First-principles data

formula & symmetry & method & remark & result \\
\hline
Mn2FeInN & P4/mmm & SCAN & doubtful: it relaxed to a cell whose proportions differ from the given one's by over 8% & heat of formation -0.2 eV atom⁻¹ \\
tetragonal Ca1 O6 Pb1 Ti2 & P4mm & r2SCAN & - & computed VBM–CBM gap 2.4 eV \\
MgHgZn2Te4 & Ama2 & HSE06 & - & volume 32 Å³/atom \\
monoclinic As1 Au2 Ba4 P1 & P2/m & PBEsol & without LO-TO splitting & highest optical phonon frequency at Γ 191 1/cm \\